| crystal | symmetry | functional | maximum magnitude of the atomic-sphere moment μ(Mn) [μB] |
|---|---|---|---|
| monoclinic Cl6Cs2LiMn | C2/m, No. 12 | hybrid DFT (HSE06) | 3.74 |